Computed values

Within PBEsol ΔSCF on r2SCAN+rVV10 geometries, a C atom (bonded to 3 H and F) of intact adsorbed CH3F on bare alpha-Al₂O₃ (0001) (coverage 0.73 per nm²) (remark: not checked against measurements; less sure, as electrons probably drifted into a level that the hole pulls down) is found to have a C 1s core-electron binding energy shift (ΔCEBE) relative to C attached to 3 H and F in an isolated CH₃F molecule of -0.33 eV.
Within r2SCAN, a pair of C atoms occupying interstitial sites in RuAl (space group Pm3̄m, No. 221) (CsCl type structure, 108-site supercell, 1.51 Å apart, sharing 3 host neighbours, each C beside 2 Al and 4 Ru) (remark: not checked against measurements) is found to have an E_bind (> 0 attractive, < 0 repulsive) of -0.384 eV.